Simulation summary

Task: estimate the r2SCAN result for the tin silicide SnSi₃ in P-4m2 (pressure: 1 GPa).
Answer: ΔV/V_0 -1.232 %

Q: What does PBEsol give for CaMg2Sb2 in P-3m1 (at 2 GPa)?
A: The ΔV/V_0 is -4.226 %.

Q: What does r2SCAN give for the magnesium zinc oxide Mg₅ZnO₆ in P-6m2 (pressure: 8 GPa)?
A: The ΔV/V_0 is -4.879 %.

Q: What does r²SCAN+D3(BJ) give for hafnium ditelluride in P6₃mc (pressure: 1.5 GPa)?
A: The ΔV/V_0 is -4.940 %.

Q: What does r2SCAN give for Mg₂N₄SiSn in I-42m (pressure: 4 GPa)?
A: The ΔV/V_0 is -2.297 %.

Task: estimate the r2SCAN result for TiP-type zirconium monoarsenide (pressure: 10 GPa).
Answer: ΔV/V_0 -6.678 %

Task: estimate the HSE06 result for Zn2SeTe in P3m1 (at 1 GPa).
Answer: ΔV/V_0 -1.789 %

Task: estimate the r2SCAN result for intermetallic NbIrCo in P6₃/mmc (pressure: 12 GPa).
Answer: ΔV/V_0 -3.811 %

Q: What does r2SCAN give for the magnesium mercury zinc telluride MgHg₃ZnTe₅ in R3m (pressure: 1.5 GPa)?
A: The ΔV/V_0 is -3.316 %.

Q: What does r2SCAN give for Au3AgZn4 in R-3m (at 5 GPa)?
A: The ΔV/V_0 is -3.523 %.

Task: estimate the r2SCAN result for CGeSi₂ in P-4m2 (pressure: 10 GPa).
Answer: ΔV/V_0 -6.771 %

Q: What does r2SCAN give for thallium bismuth sulfide in R-3m (pressure: 2 GPa)?
A: The ΔV/V_0 is -3.923 %.

Q: What does r²SCAN+D3(BJ) give for ZrVBr6 in P-31m (at 1.5 GPa)?
A: The ΔV/V_0 is -8.124 %.

Q: What does HSE06+D3 give for SSe₃SnZr in P3m1 (pressure: 0.5 GPa)?
A: The ΔV/V_0 is -2.384 %.

Q: What does r2SCAN give for AsGa₄PSb₂ in R3m (pressure: 1.5 GPa)?
A: The ΔV/V_0 is -2.247 %.

Task: estimate the PBEsol result for chromatite (calcium chromate) (pressure: 2.5 GPa).
Answer: ΔV/V_0 -2.940 %

Q: What does r2SCAN give for intermetallic Au₂AgZn in P4/mmm (pressure: 8 GPa)?
A: The ΔV/V_0 is -5.193 %.

Q: What does r2SCAN give for AlBN₂ in P-4m2 (pressure: 7.5 GPa)?
A: The ΔV/V_0 is -2.561 %.

Q: What does HSE06 give for Al₃NP₂ in P3m1 (pressure: 20 GPa)?
A: The ΔV/V_0 is -13.27 %.

Q: What does r2SCAN give for K2HgSnSe4 in I-42m (at 4 GPa)?
A: The ΔV/V_0 is -12.04 %.

Task: estimate the r2SCAN result for the cobalt platinum silicide CoPtSi₄ in P4/mmm (pressure: 12 GPa).
Answer: ΔV/V_0 -5.759 %

Q: What does r²SCAN+D3(BJ) give for F₆Ge₄S in R3 (pressure: 6 GPa)?
A: The ΔV/V_0 is -18.77 %.

Q: What does HSE06 give for Cd3Zn3SeTe5 in P3m1 (at 0.5 GPa)?
A: The ΔV/V_0 is -1.117 %.

Task: estimate the r2SCAN result for GaAl2N3 in I4/mmm (at 10 GPa).
Answer: ΔV/V_0 -3.423 %

Q: What does r2SCAN give for AlAs₄B₃ in R3m (pressure: 10 GPa)?
A: The ΔV/V_0 is -7.396 %.

Q: What does HSE06 give for Cd₄SSe₂Te in P-4m2 (pressure: 6 GPa)?
A: The ΔV/V_0 is -9.328 %.

Q: What does r2SCAN give for the scandium manganese gold carbide Sc₂MnAuC in P4/mmm (pressure: 4 GPa) (remark: not the ground state)?
A: The ΔV/V_0 is -3.096 %.

Q: What does r2SCAN give for Al₂InP₂Sb in I-4m2 (pressure: 2 GPa)?
A: The ΔV/V_0 is -2.669 %.

Task: estimate the r2SCAN result for AlAs₂In₂Sb in I-4m2 (pressure: 3 GPa).
Answer: ΔV/V_0 -4.621 %

Task: estimate the r2SCAN result for CSi₅ in P3m1 (pressure: 6 GPa).
Answer: ΔV/V_0 -5.106 %

Task: estimate the r2SCAN result for the tin germanide SnGe in R-3m (pressure: 2 GPa).
Answer: ΔV/V_0 -3.567 %

Q: What does r2SCAN give for the gallium aluminum phosphide GaAlP₂ in R3m (pressure: 1.5 GPa)?
A: The ΔV/V_0 is -1.603 %.